DFT results

An Al_Mg center in Cd2Mg2SeTe3 [C2] was studied in HSE06 hybrid DFT, where its transition level above valence band (+1/0) equals 2.29 eV and its transition level below conduction band (+1/0) equals 0.03 eV.
Within r2SCAN+rVV10, the (310) Cd2HgS2Se surface [Cmc21] (outermost layer Cd2HgS2Se, subsurface Cd2HgS2Se) is found to have an outer atoms move out from slab middle (Cd) of -0.61 Å, an outer atoms move out from slab middle (S) of 0.16 Å, an outer atoms move out from slab middle (Se) of 0.26 Å and an outer atoms move out from slab middle (Hg) of -0.62 Å.